At the DFT-PBE level, the (110) surface of Fe2CoNi (P4/mmm) (8.1 Å film) (remark: doubtful: it includes the strain energy of another functional's geometry) shows a surface energy of 1.81 J/m².
At the DFT (LDA) level, the (100) surface of V3B2 (P4/mbm) (11.4 Å film) (remark: doubtful: it includes the strain energy of another functional's geometry) shows a surface energy of 4.48 J/m².
At the DFT-PBEsol level, the (1 1 1) surface of cubic Ag2O (film thickness 5.4 Å) shows a surface energy of 0.62 J/m².
According to WC, the (10-10) surface of HfTa2C3 (No. 164) (film thickness 11.0 Å) (remark: doubtful: it includes the strain energy of another functional's geometry) has a surface energy of 4.14 J/m².
At the MACE-MPA-0+D3(BJ) (machine-learned potential) level, the (100) surface of Mg2Zn3O5 (C2/m) (10.2 Å film) shows a surface energy of 1.38 J/m².
At the PET-OMat-S (machine-learned potential) level, the (10-11) surface of AuAg2 (No. 164) (film thickness 9.6 Å) shows a surface energy of 0.68 J/m².
According to DFT-PBEsol, the (001) surface of AgCuSn (I4/mmm) (6.4 Å film) (remark: doubtful: it includes the strain energy of another functional's geometry) has a surface energy of 0.53 J/m².
At the DFT-PBEsol level, the (001) surface of Cd3SSe2 (Immm) (11.8 Å film) shows a surface energy of 0.54 J/m².